Crystal & Space group & System & Functional & Result & lab value \\
\hline
MnCo$_{2}$Se$_{6}$ (manganese cobalt selenide) & C2/m, #12 & atomically thin sheet, 2 monolayers & hybrid DFT (HSE06) & work function 5.92 eV & - \\
Y$_{2}$S$_{3}$ (diyttrium trisulfide) & Pnma, #62 & $\mathrm{As_{S}}$ (5-fold site), dopant: As, 4.17% & HSE12s & calculated widest gap near the Fermi level 1.196 eV; calculated gap between filled and empty levels 1.196 eV; net spin moment of the cell 1 μB; largest spin moment on one atom 0.479 μB & undoped Y2S3 (monoclinic, P21/m): band gap 2.58 eV \\
CoNi$_{2}$B (cobalt nickel boride) & Cmcm, #63 & (110) surface plane, film thickness 5.2 Å & DFT (r2SCAN) & net moment 0.54 μB per atom & - \\
ZrTiSn intermetallic & P4/nmm, #129 & (101) surface plane, film thickness 10.6 Å & DFT (r2SCAN) & calculated band gap 0.00 eV & - \\